Calculated properties

FeMoO6Ta (P4_2nm, no. 102) was studied in r²SCAN+U, where its electron density of states mass equals 6.1 m_e, its effective density of conduction states at 300 K equals 3.8e+20 per cm³, its distance to the next conduction band of its spin equals 0.00 eV, its hole mass equals 9.8 m_e, its hole density of states mass equals 21 m_e and its effective density of valence states at 300 K equals 2.3e+21 per cm³.
Within r2SCAN meta-GGA, PdSb2Sm (P4/nmm, no. 129) is found to have a states at the Fermi level per eV per atom of its element (Sm 5d) of 0.65, a states at the Fermi level per eV per atom of its element (Pd 4d) of 0.48, a states at the Fermi level per eV per atom of its element (Sb 5s) of 0.031 and a states at the Fermi level per eV per atom of its element (Sb 5p) of 0.53.
Br8CsGe2Mn (P-1, no. 2) was studied in r²SCAN+U+rVV10, where its hole mass (at 23° from the normal to the ac plane) equals 1.5 m_e, its hole mass (at 7° from a) equals 3.3 m_e and its hole mass (at 16° from [011]) equals 4.5 m_e.
Within r2SCAN meta-GGA, BiCa2Ge3Pd4 (P-4m2, no. 115) is found to have a quadrupole coupling size (Bi) of 425 MHz and a highest NQR line (Bi) of 70.8 MHz.